Calculated properties

| compound | system | theory | remark | bond length Si-C [Å] | bond length Si-Cl [Å] | height above the adsorbate-free surface's top heavy atom [Å] |
|---|---|---|---|---|---|---|
| clean, dimerized Si0.5Ge0.5(100) with p(2x2) dimer buckling | Si atom (bonded to 3 C and Cl) of intact adsorbed SiMe3Cl, surface coverage 0.82 nm⁻² | r2SCAN+rVV10 | one random arrangement of the alloy; at best metastable, as a reacted form is lower | 1.85 | 2.16 | 2.8 |